Computed values

* SiH2Cl2 adsorbed on hydroxylated β-Ga2O3(010), with 5.8 terminal OH and 5.8 bridging OH per nm², coverage 0.73 per nm², intact: ωB97M-V//r²SCAN+rVV10 (remark: not checked against measurements; at best metastable, as a reacted form is lower in r2SCAN+rVV10; a bond of the surface opens) adsorption energy (negative if bound) -0.89 eV
* N2 adsorbed on Si(100)-(2×1), with one Cl on each dimer atom, coverage 0.85 per nm², intact: RPBE-D3//r²SCAN+rVV10 (remark: not checked against measurements) adsorption energy (negative if bound) -0.10 eV